SevenNet-l3i5 (machine-learned potential) run on Ti3Se2Te4 (P3m1), Cl substituting for Se (site 1 of 2), 1 in 8 (remark: doubtful: it includes the strain energy of another functional's geometry) finished: substitution energy = -0.36 eV
SevenNet-0+D3(BJ) (machine-learned potential) run on ordered GaTe₀.₂₅Se₀.₇₅ (P3m1, trigonal), aluminum on the gallium site (AlGa) (site 2 of 4), sublattice concentration 1/16 finished: substitution energy = -0.01 eV